* indium gallium zinc oxide [R3m], Ce replacing Ga, ordered host, defect in charge state +1: r²SCAN Ce off-centering distance d_off 0.07 Å